Simulation summary

crystal & system & theory & remark & segregation energy from substitutional solution in bulk copper (negative when the solute is bound) [eV] \\
\hline
Si at the Σ11 (113)[1-10] symmetric tilt grain boundary in fcc Cu & substituting for Cu 2.2 Å from the boundary plane, one solute atom per 0.85 nm² & r2SCAN & this method missed its lab check & -0.02 \\